Simulation summary

| crystal | space group | case | theory | remark | result |
|---|---|---|---|---|---|
| Cd4Te3S | Pm-3m | - | PET-OMat-S (machine-learned potential) | without LO-TO splitting | highest phonon wavenumber at q = 0 (without LO–TO splitting) 129 cm⁻¹ |
| Ga4Si2TeSe | I-4, #82 | under 2 GPa pressure | HSE06 hybrid DFT | - | cell length a 5.745 Å; cell parameter along the c axis 11.55 Å; crystal density 4.718 g/cm3; nearest-neighbor distance averaged over all atoms 2.434 Å; min. Si–1NN distance 2.368 Å; first-shell Si bond distance (max.) 2.388 Å |
| Sn6SSeTe4 | P-3m1, #164 | at the lattice parameters of Ge6SSeTe4 | vdW-DF2 | - | theoretical band gap Eg 0.0 eV |
| TiV2AlC2 | P63/mmc | - | MACE-MPA-0 (machine-learned potential) | without LO-TO splitting | highest phonon wavenumber at q = 0 (without LO–TO splitting) 644 cm⁻¹ |
| SrB6 | Pm-3m, #221 | - | r2SCAN meta-GGA | - | V/N 11 Å3/atom |
| PtSnWS6 | P3m1, #156 | at the lattice parameters of VSnPtS6 | DFT-LDA | - | density of states N(E) averaged over approximately EF ± 0.2 eV 0.195 states/eV per atom |
| SnIn3Pd2Cu2 | Pmm2, #25 | - | MACE-MPA-0 (machine-learned potential) | - | V/N 19 Å3/atom |
| inverse Heusler AlCoMn2 | - | - | HSEsol | doubtful | largest on-site spin moment 3.689 μB |
| Ag5LaSe4 | C2/m, #12 | under biaxial strain of -1.6% in the (100) plane | SG4 | - | strain-induced change in total energy 2.065 meV atom⁻¹; half-trace of the in-plane stress tensor (compression negative) -0.959 GPa |
| FeCuLuBaO5 | P4mm, #99 | - | r2SCAN meta-GGA | not the ground state | density of states N(E) averaged over approximately EF ± 0.2 eV 0.111 states/eV per atom; near-EF spin polarization 32.27 %; largest on-site spin moment 3.992 μB |
| BiCu2TlCl6 | R-3, #148 | - | rSCAN | doubtful: it includes the strain energy of another functional's geometry | E_form -0.9 eV/atom |
| Bi4SiSe8 | F-43m, #216 | - | DFT (PBEsol) | - | E_form -0.3 eV/atom |
| Mo3VS7Se | P3m1, #156 | at the lattice parameters of VSn3S7Se | DFT (PBEsol) | doubtful: the run may have ended in a false, metastable or unconverged electronic or spin state | net magnetic moment μ 0.0 μ_B/atom |
| Ta2W4Mo | R-3m | - | SCAN+rVV10 | doubtful: it includes the strain energy of another functional's geometry | E_form -0.1 eV/atom |
| pyrochlore Ta2Ca2O7 | - | - | HSE06 hybrid DFT | - | theoretical smallest direct gap 3.768 eV; hole conductivity effective mass (directional harmonic mean) 1.658 m₀ |
| Sr4As2ClBr | Imma | - | DFT (PBEsol) | - | V/N 31 Å3/atom |